reactant complex of the gas-phase reaction Hf(CH3O)3Cp + cyclo[NHSiH2NHSiH2] → Hf(NHSiH2NHSiH2OCH3)(CH3O)2Cp, singlet; second reactant: a molecular model of a silazane ring of two Si; surface modeled: silicon nitride
functional: ωB97X-D3(BJ)
Hf–Si bond length (additional bond between the reactants): 3.11 Å
Hf-Si MBO (additional reactant–reactant bond): 0.17
Hf–H bond length (additional bond between the reactants): 2.14 Å
Hf-H MBO (additional reactant–reactant bond): 0.23
net Hirshfeld charge on the first reactant moiety: 0.18 e